First-principles data

Crystal & System & Theory & Remark & a$_{iso}$(⁹¹Zr) [MHz] \\
\hline
m-O$_2$Zr & Sc substituting for Zr complexed with N substituting for O, charge +1, spin 1/2, on the O site with 3 Zr at a mean 2.09 Å, about C1 symmetry, nucleus: Zr with 7 O at 2.08 to 2.28 Å, 3.14 Å from the atom with the most spin & r2SCAN on HSE06 geometries & the isotropic part is numerically unsure by about 3 MHz; the isotropic part lacks core polarization; in a test radical the isotropic part was over 25% off the all-electron value & -12.9 \\